Ba$_2$SnSe$_2$S$_2$ [#11] was studied in r²SCAN+rVV10, where its main component V$_{zz}$ of the EFG tensor at Sn equals -1.98 ×10²¹ V/m², its η$_Q$(Sn) equals 0.38, its main component V$_{zz}$ of the EFG tensor at S equals 12.0 ×10²¹ V/m², its η$_Q$(S) equals 0.10, its absolute value of eQV_zz/h at the sulfur nucleus equals 20.2 MHz and its highest S NQR frequency equals 10.1 MHz.